First-principles data

With scalar-relativistic r²SCAN, we obtain for the Cs–Au pair (neutral atoms, isolated) (lowest electronic state found, the interaction energy over the bare nuclei's repulsion) (remark: not checked against measurements) a screening function φ(1.5 Å) of 0.000949, a screening function φ(1.6 Å) of 0.000654, a screening function φ(1.8 Å) of 0.000287, a screening function φ(2 Å) of 9.52e-05, a screening function φ(2.2 Å) of -8.87e-06 and a screening function φ(2.4 Å) of -6.87e-05.

With scalar-relativistic r²SCAN, we obtain for an isolated pair of neutral Ag and Ta atoms (lowest electronic state found, the interaction energy over the bare nuclei's repulsion) (remark: not checked against measurements) a screening function φ(0.9 Å) of 0.00725 and a screening function φ(1 Å) of 0.00491.

With scalar-relativistic r²SCAN, we obtain for the Ge–Kr pair (neutral atoms, isolated) (lowest electronic state found, the interaction energy over the bare nuclei's repulsion) (remark: not checked against measurements) a screening function φ(1.2 Å) of 0.00453, a screening function φ(1.3 Å) of 0.00333, a screening function φ(1.4 Å) of 0.00244, a screening function φ(1.5 Å) of 0.00178, a screening function φ(1.6 Å) of 0.00129 and a screening function φ(1.8 Å) of 0.000665.

With scalar-relativistic r²SCAN, we obtain for an isolated pair of neutral Ti and Cr atoms (lowest electronic state found, the interaction energy over the bare nuclei's repulsion) (remark: not checked against measurements; r2SCAN's free Ti atom has a configuration that isn't the lowest in CCSD(T)) a screening function φ(1.4 Å) of 0.000604, a screening function φ(1.5 Å) of 0.000176, a screening function φ(1.6 Å) of -1.55e-05 and a screening function φ(1.8 Å) of -0.000175.

With scalar-relativistic r²SCAN, we obtain for the Be–Cs pair (neutral atoms, isolated) (lowest electronic state found, the interaction energy over the bare nuclei's repulsion) (remark: not checked against measurements) a screening function φ(2.6 Å) of 0.000306, a screening function φ(2.8 Å) of 8.22e-05, a screening function φ(3 Å) of -3.56e-05 and a screening function φ(3.25 Å) of -0.000241.

With scalar-relativistic r²SCAN, we obtain for the F–V pair (neutral atoms, isolated) (lowest electronic state found, the interaction energy over the bare nuclei's repulsion) (remark: not checked against measurements) a screening function φ(0.125 Å) of 0.430, a screening function φ(0.15 Å) of 0.376, a screening function φ(0.2 Å) of 0.288, a screening function φ(0.25 Å) of 0.223, a screening function φ(0.3 Å) of 0.178 and a screening function φ(0.35 Å) of 0.146.

With scalar-relativistic r²SCAN, we obtain for the Na–Ti pair (neutral atoms, isolated) (lowest electronic state found, the interaction energy over the bare nuclei's repulsion) (remark: not checked against measurements; r2SCAN's free Ti atom has a configuration that isn't the lowest in CCSD(T)) a screening function φ(0.7 Å) of 0.0383, a screening function φ(0.8 Å) of 0.0289, a screening function φ(0.9 Å) of 0.0223, a screening function φ(1 Å) of 0.0169, a screening function φ(1.1 Å) of 0.0125 and a screening function φ(1.2 Å) of 0.00904.

Calculations on the Na–Zr pair (neutral atoms, isolated) (lowest electronic state found, the interaction energy over the bare nuclei's repulsion) with scalar-relativistic r²SCAN (remark: not checked against measurements; r2SCAN's free Zr atom has a configuration that isn't the lowest in CCSD(T)) yield a screening function φ(1.4 Å) of 0.00408, a screening function φ(1.5 Å) of 0.00296, a screening function φ(1.6 Å) of 0.00215, a screening function φ(1.8 Å) of 0.00116, a screening function φ(2 Å) of 0.000624 and a screening function φ(2.2 Å) of 0.000291.

Calculations on the He–Cl pair (neutral atoms, isolated) (lowest electronic state found, the interaction energy over the bare nuclei's repulsion) with scalar-relativistic r²SCAN (remark: not checked against measurements) yield a screening function φ(0.05 Å) of 0.716, a screening function φ(0.07 Å) of 0.642, a screening function φ(0.1 Å) of 0.548, a screening function φ(0.125 Å) of 0.483, a screening function φ(0.15 Å) of 0.430 and a screening function φ(0.2 Å) of 0.351.

Calculations on the Kr–W pair (neutral atoms, isolated) (lowest electronic state found, the interaction energy over the bare nuclei's repulsion) with scalar-relativistic r²SCAN (remark: not checked against measurements; lacks spin-orbit coupling, which matters here) yield a screening function φ(1.1 Å) of 0.00413, a screening function φ(1.2 Å) of 0.00297, a screening function φ(1.3 Å) of 0.00216, a screening function φ(1.4 Å) of 0.00157, a screening function φ(1.5 Å) of 0.00113 and a screening function φ(1.6 Å) of 0.000810.

With scalar-relativistic r²SCAN, we obtain for the Cl–Y pair (neutral atoms, isolated) (lowest electronic state found, the interaction energy over the bare nuclei's repulsion) (remark: not checked against measurements) a screening function φ(0.5 Å) of 0.0654, a screening function φ(0.6 Å) of 0.0450, a screening function φ(0.7 Å) of 0.0328, a screening function φ(0.8 Å) of 0.0245, a screening function φ(0.9 Å) of 0.0182 and a screening function φ(1 Å) of 0.0132.

Calculations on a pair of neutral Rb atoms in vacuum (lowest electronic state found, the interaction energy over the bare nuclei's repulsion) with scalar-relativistic r²SCAN (remark: not checked against measurements) yield a screening function φ(3.5 Å) of -1.67e-05.

Calculations on an isolated pair of neutral O and Ar atoms (lowest electronic state found, the interaction energy over the bare nuclei's repulsion) with scalar-relativistic r²SCAN (remark: not checked against measurements) yield a screening function φ(0.8 Å) of 0.0284, a screening function φ(0.9 Å) of 0.0179, a screening function φ(1 Å) of 0.0112, a screening function φ(1.1 Å) of 0.00701, a screening function φ(1.2 Å) of 0.00444 and a screening function φ(1.3 Å) of 0.00291.

Calculations on the Ta–Re pair (neutral atoms, isolated) (lowest electronic state found, the interaction energy over the bare nuclei's repulsion) with scalar-relativistic r²SCAN (remark: not checked against measurements; lacks spin-orbit coupling, which matters here) yield a screening function φ(1.1 Å) of 0.00217, a screening function φ(1.2 Å) of 0.00139, a screening function φ(1.3 Å) of 0.000860, a screening function φ(1.4 Å) of 0.000503, a screening function φ(1.5 Å) of 0.000262 and a screening function φ(1.6 Å) of 0.000105.

With scalar-relativistic r²SCAN, we obtain for the Ga–Au pair (neutral atoms, isolated) (lowest electronic state found, the interaction energy over the bare nuclei's repulsion) (remark: not checked against measurements) a screening function φ(1.4 Å) of 0.00115, a screening function φ(1.5 Å) of 0.000718, a screening function φ(1.6 Å) of 0.000416, a screening function φ(1.8 Å) of 5.3e-05, a screening function φ(2 Å) of -0.000123 and a screening function φ(2.2 Å) of -0.000204.

Calculations on the Xe–Pb pair (neutral atoms, isolated) (lowest electronic state found, the interaction energy over the bare nuclei's repulsion) with scalar-relativistic r²SCAN (remark: not checked against measurements) yield a screening function φ(0.4 Å) of 0.0586, a screening function φ(0.45 Å) of 0.0464, a screening function φ(0.5 Å) of 0.0375, a screening function φ(0.6 Å) of 0.0253, a screening function φ(0.7 Å) of 0.0173 and a screening function φ(0.8 Å) of 0.0122.

With scalar-relativistic r²SCAN, we obtain for the N–W pair (neutral atoms, isolated) (lowest electronic state found, the interaction energy over the bare nuclei's repulsion) (remark: not checked against measurements; lacks spin-orbit coupling, which matters here) a screening function φ(1.4 Å) of -0.000567 and a screening function φ(1.5 Å) of -0.00103.

Calculations on the Ru–La pair (neutral atoms, isolated) (lowest electronic state found, the interaction energy over the bare nuclei's repulsion) with scalar-relativistic r²SCAN (remark: not checked against measurements) yield a screening function φ(0.35 Å) of 0.0883, a screening function φ(0.4 Å) of 0.0698, a screening function φ(0.45 Å) of 0.0566, a screening function φ(0.5 Å) of 0.0464, a screening function φ(0.6 Å) of 0.0312 and a screening function φ(0.7 Å) of 0.0209.

Calculations on the B–Ag pair (neutral atoms, isolated) (lowest electronic state found, the interaction energy over the bare nuclei's repulsion) with scalar-relativistic r²SCAN (remark: not checked against measurements) yield a screening function φ(1.5 Å) of 0.000487, a screening function φ(1.6 Å) of -0.000144 and a screening function φ(1.8 Å) of -0.000894.

Calculations on the Br–Ir pair (neutral atoms, isolated) (lowest electronic state found, the interaction energy over the bare nuclei's repulsion) with scalar-relativistic r²SCAN (remark: not checked against measurements) yield a screening function φ(0.35 Å) of 0.0829, a screening function φ(0.4 Å) of 0.0651, a screening function φ(0.45 Å) of 0.0517, a screening function φ(0.5 Å) of 0.0409, a screening function φ(0.6 Å) of 0.0257 and a screening function φ(0.7 Å) of 0.0170.

With scalar-relativistic r²SCAN, we obtain for the Ar–Cs pair (neutral atoms, isolated) (lowest electronic state found, the interaction energy over the bare nuclei's repulsion) (remark: not checked against measurements) a screening function φ(0.25 Å) of 0.178, a screening function φ(0.3 Å) of 0.140, a screening function φ(0.35 Å) of 0.110, a screening function φ(0.4 Å) of 0.0886, a screening function φ(0.45 Å) of 0.0727 and a screening function φ(0.5 Å) of 0.0607.

With scalar-relativistic r²SCAN, we obtain for the B–Sc pair (neutral atoms, isolated) (lowest electronic state found, the interaction energy over the bare nuclei's repulsion) (remark: not checked against measurements) a screening function φ(0.1 Å) of 0.519, a screening function φ(0.125 Å) of 0.457, a screening function φ(0.15 Å) of 0.406, a screening function φ(0.2 Å) of 0.324, a screening function φ(0.25 Å) of 0.258 and a screening function φ(0.3 Å) of 0.205.

With scalar-relativistic r²SCAN, we obtain for the Ge–La pair (neutral atoms, isolated) (lowest electronic state found, the interaction energy over the bare nuclei's repulsion) (remark: not checked against measurements) a screening function φ(0.7 Å) of 0.0224, a screening function φ(0.8 Å) of 0.0154 and a screening function φ(0.9 Å) of 0.0107.

With scalar-relativistic r²SCAN, we obtain for the Mg–K pair (neutral atoms, isolated) (lowest electronic state found, the interaction energy over the bare nuclei's repulsion) (remark: not checked against measurements) a screening function φ(0.4 Å) of 0.133, a screening function φ(0.45 Å) of 0.110, a screening function φ(0.5 Å) of 0.0899, a screening function φ(0.6 Å) of 0.0623, a screening function φ(0.7 Å) of 0.0454 and a screening function φ(0.8 Å) of 0.0348.

With scalar-relativistic r²SCAN, we obtain for the Mg–Tl pair (neutral atoms, isolated) (lowest electronic state found, the interaction energy over the bare nuclei's repulsion) (remark: not checked against measurements; lacks spin-orbit coupling, which matters here) a screening function φ(1.5 Å) of 0.00182, a screening function φ(1.6 Å) of 0.00135, a screening function φ(1.8 Å) of 0.000747, a screening function φ(2 Å) of 0.000382, a screening function φ(2.2 Å) of 0.000154 and a screening function φ(2.4 Å) of 1.91e-05.

With scalar-relativistic r²SCAN, we obtain for the He–Au pair (neutral atoms, isolated) (lowest electronic state found, the interaction energy over the bare nuclei's repulsion) (remark: not checked against measurements) a screening function φ(2.4 Å) of 0.000145, a screening function φ(2.6 Å) of 8.51e-05 and a screening function φ(2.8 Å) of 4.73e-05.

Calculations on an isolated pair of neutral Be and Au atoms (lowest electronic state found, the interaction energy over the bare nuclei's repulsion) with scalar-relativistic r²SCAN (remark: not checked against measurements) yield a screening function φ(0.45 Å) of 0.0694, a screening function φ(0.5 Å) of 0.0566, a screening function φ(0.6 Å) of 0.0388, a screening function φ(0.7 Å) of 0.0272, a screening function φ(0.8 Å) of 0.0190 and a screening function φ(0.9 Å) of 0.0130.

Calculations on the Cl–Re pair (neutral atoms, isolated) (lowest electronic state found, the interaction energy over the bare nuclei's repulsion) with scalar-relativistic r²SCAN (remark: not checked against measurements; lacks spin-orbit coupling, which matters here) yield a screening function φ(1 Å) of 0.00716, a screening function φ(1.1 Å) of 0.00496, a screening function φ(1.2 Å) of 0.00339, a screening function φ(1.3 Å) of 0.00229, a screening function φ(1.4 Å) of 0.00150 and a screening function φ(1.5 Å) of 0.000914.

With scalar-relativistic r²SCAN, we obtain for the O–K pair (neutral atoms, isolated) (lowest electronic state found, the interaction energy over the bare nuclei's repulsion) (remark: not checked against measurements) a screening function φ(1.4 Å) of 0.00171, a screening function φ(1.5 Å) of 0.000544, a screening function φ(1.6 Å) of -0.000444 and a screening function φ(1.8 Å) of -0.00188.

With scalar-relativistic r²SCAN, we obtain for the Nb–Tl pair (neutral atoms, isolated) (lowest electronic state found, the interaction energy over the bare nuclei's repulsion) (remark: not checked against measurements; lacks spin-orbit coupling, which matters here) a screening function φ(1.8 Å) of 0.000408, a screening function φ(2 Å) of 0.000166, a screening function φ(2.2 Å) of 2.36e-05, a screening function φ(2.4 Å) of -5.26e-05 and a screening function φ(2.6 Å) of -8.97e-05.

Calculations on the Cu–Hg pair (neutral atoms, isolated) (lowest electronic state found, the interaction energy over the bare nuclei's repulsion) with scalar-relativistic r²SCAN (remark: not checked against measurements) yield a screening function φ(0.35 Å) of 0.0851, a screening function φ(0.4 Å) of 0.0664, a screening function φ(0.45 Å) of 0.0527, a screening function φ(0.5 Å) of 0.0422, a screening function φ(0.6 Å) of 0.0267 and a screening function φ(0.7 Å) of 0.0172.

Calculations on the Ag–In pair (neutral atoms, isolated) (lowest electronic state found, the interaction energy over the bare nuclei's repulsion) with scalar-relativistic r²SCAN (remark: not checked against measurements) yield a screening function φ(2.4 Å) of -0.000122.